DFT results

amorphous InGaZnO4, In atom (bonded to 5 O and 1 H; to 6 O without the defect; 1.85 Å from the defect) at interstitial H (charge -1; as H on metal; nearest metals Zn at 1.7 Å, In at 1.8 Å, Ga at 2.9 Å, Zn at 3.0 Å and In at 3.2 Å)
functional: HSE06 on r2SCAN geometries
remark: such values missed their lab check, which had only other elements; a learned potential made the glass; usually not the lowest form at this charge; includes a lasting rearrangement of the glass
¹¹⁵In NQCC (C_Q): 101 MHz

low quartz (silicon dioxide), sulfur–nitrogen complex (SO–NO), in the q = +1 charge state
functional: r2SCAN
remark: such values missed their lab check; the frozen core may make Si's shifts 10 to 20% too large
silicon 2p initial-state core-level shift (CLS) in binding energy with respect to the pristine crystal, for the one atom with the lower value among 2 inequivalent types 1.9 Å from the center of the defect: 1.10 eV
initial-state ΔEB(Si 2p) w.r.t. perfect crystal (one atom at r = 1.9 Å from defect center, higher-valued of 2 site types at this r): 1.20 eV
defect-induced change in the 2p binding energy of one silicon atom 2.8 Å from the center of the defect (initial-state model, relative to the perfect crystal): 1.42 eV
defect-induced change in the 2p binding energy of one silicon atom 3.4 Å from the center of the defect (initial-state model, relative to the perfect crystal): 1.56 eV